First-principles data

| formula | case | functional | remark | result |
|---|---|---|---|---|
| clean TiN(100) with adsorbed COS | undissociated, 0.86 molecules/nm² | rev-vdW-DF2 | - | shortest adsorbate–surface O–Ti distance 2.12 Å |
| H2O2/r-TiO2(110) (clean) | undissociated, 0.87 molecules/nm² | r2SCAN+rVV10 | - | shortest adsorbate–surface O–Ti distance 2.20 Å; shortest H-bond donated by the adsorbate (O–H···O, H···acceptor distance) 1.71 Å; maximum change in O–H bond length upon adsorption 0.041 Å; largest Δr(O–O) upon adsorption 0.002 Å |
| WOCl4 on clean C54-TiSi2(001) | undissociated, 0.64 molecules/nm² | rev-vdW-DF2 | the thin slab distorts; the surface is metastable, as it has a lower form | shortest adsorbate–surface O–Ti distance 1.86 Å |
| O2 adsorbed on bare Ti(0001) | coverage 0.84 per nm², reacted: split into 2 × O (on Ti), 1 O-O bond opened | vdW-DF2 | - | shortest adsorbate–surface O–Ti distance 1.94 Å |